Calculated properties

cubic TiNbMoMn [F-43m]
functional: r2SCAN
electrons per atom (filled shells, Ti 3d): 2.8
band centre from the Fermi level (filled shells, Ti 3d): -1.68 eV
electrons per atom (filled shells, Nb 4d): 4.4
band centre from the Fermi level (filled shells, Nb 4d): -2.16 eV
electrons per atom (filled shells, Mo 4d): 5.5
band centre from the Fermi level (filled shells, Mo 4d): -1.96 eV

BaMnO(BO3) [Pnma]
functional: r2SCAN+U
electrons per atom (filled shells, O 2p): 5.1
band centre from the valence band top (filled shells, O 2p): -3.38 eV